DFT results

| crystal | space group | system | method | result |
|---|---|---|---|---|
| demicheleite-(Br) (bismuth thiobromide) | #62 | +2.25% uniaxial strain along [010], other dimensions held | PBE+D3(BJ) | E_strain 2.455 meV per atom; uniaxial stress σ (positive in tension) 1.343 GPa |
| LiInO2 | I41/amd | +3.6% biaxial strain in the (100) plane | PET-OMat-S (machine-learned potential) | E_strain 10.84 meV per atom; average in-plane normal stress (+ tensile, − compressive) 4.112 GPa |
| Mg3CdZn4O8 | Pm | -2% uniaxial strain along [001] | SevenNet-l3i5 (machine-learned potential) | E_strain 2.283 meV per atom; uniaxial stress σ (positive in tension) -2.799 GPa |
| Na2SiO3 | Cmc21 | +2% biaxial strain in the (010) plane, other dimensions held | WC | E_strain 4.551 meV per atom; average in-plane normal stress (+ tensile, − compressive) 2.684 GPa |